* Co2Ni2Cu3 (space group Imm2), -1% uniaxial strain along [001]: HSE06 calculated VBM–CBM gap 0.00 eV
* Cu2Sn3Pb (space group Pn-3m): SCAN+rVV10 calculated VBM–CBM gap 0.00 eV
* PbMoF<sub>6</sub> (space group P312, #149), +1.5% [0001] uniaxial strain: HSE06 calculated VBM–CBM gap 2.09 eV
* VRu<sub>2</sub>Zn (space group Fm-3m, #225): HSE06 calculated VBM–CBM gap 0.00 eV
* SnCl<sub>3</sub>Br (space group Pmn2<sub>1</sub>, #31): LDA calculated VBM–CBM gap 2.58 eV
* diarsenic trisulfide (space group R-3c, #167): rMGGAC calculated VBM–CBM gap 0.33 eV; vs lab value: As2S3 (amorphous): optical gap 2.28 eV (300 K, photon energy where absorption coefficient is 100 cm-1, optical absorption)
* PTlF6 (space group R-3): LDA calculated VBM–CBM gap 6.05 eV
* CuIn<sub>5</sub>S<sub>4</sub>Se<sub>4</sub> (space group P-42m, #111): HSE06 calculated VBM–CBM gap 1.41 eV; vs lab value: CuIn5S4Se4 (phase not stated): band gap 1.3 eV (film, spray pyrolysis)
* Mn<sub>2</sub>Co<sub>2</sub>Ni<sub>3</sub> (space group Cmmm, #65): PBEsol+DMFT (remark: not the ground state) calculated VBM–CBM gap 0.00 eV
* SnHg<sub>2</sub>ZnTe<sub>4</sub> (space group R3m, #160): PBE0 (remark: doubtful) calculated VBM–CBM gap 1.46 eV
* RaCaScPO<sub>6</sub> (space group F-43m, #216), in the RaCaScSbO<sub>6</sub> lattice: LAK calculated VBM–CBM gap 3.26 eV
* ordered Sn<sub>0.5</sub>Si<sub>0.5</sub>O<sub>2</sub> (space group F-43m, #216): HSE06 calculated VBM–CBM gap 4.98 eV
* Mg<sub>3</sub>S<sub>2</sub>Te (space group P-3m1, #164), uniaxially strained by -3% along [11-20], zero transverse strain: r²SCAN calculated VBM–CBM gap 0.38 eV
* γ-SeO2 (space group Pmc21), +3.6% shear strain between [001] and [100]: HSE06+D3(BJ) calculated VBM–CBM gap 5.08 eV
* ordered Ba<sub>0.5</sub>Sr<sub>0.5</sub>In<sub>2</sub>O<sub>4</sub> (space group Pm, #6): HSE06 calculated VBM–CBM gap 3.56 eV
* C<sub>6</sub>H<sub>11</sub>Cl<sub>3</sub>O<sub>2</sub> (space group P2<sub>1</sub>/c, #14), external pressure of 1 GPa: r2SCAN+D4 calculated VBM–CBM gap 5.84 eV
* ordered Mg<sub>0.5</sub>Hg<sub>0.5</sub>PbAs<sub>2</sub> (space group I-4, #82), biaxially strained by -0.5% in the (001) plane: optB86b-vdW calculated VBM–CBM gap 0.00 eV
* Sc3Ag3VTe8 (space group R-3m), at 3 GPa: HSE06 calculated VBM–CBM gap 0.00 eV
* ordered K<sub>0.5</sub>Na<sub>2.5</sub>As (space group Immm, #71): LDA calculated VBM–CBM gap 0.00 eV
* MnNiSi<sub>4</sub> (space group P4/mmm, #123): LDA calculated VBM–CBM gap 0.00 eV
* SiS2 (space group P21/c), on the lattice of GeS2: HSE06 calculated VBM–CBM gap 3.92 eV
* FeN (space group I4/mmm): LDA+U calculated VBM–CBM gap 0.00 eV
* NbNiSi<sub>3</sub> (space group Cmmm, #65), -1.6% [001] uniaxial strain: HISS calculated VBM–CBM gap 0.00 eV
* Cd<sub>2</sub>Zn<sub>4</sub>S<sub>2</sub>TeSe<sub>3</sub> (space group Cm, #8), -1% [001] uniaxial strain: r²SCAN calculated VBM–CBM gap 1.33 eV